r2SCAN with spin–orbit coupling run on rock salt tin monophosphide, crystal structure from r2SCAN finished: average Fermi velocity = 14.5 ×10⁵ m/s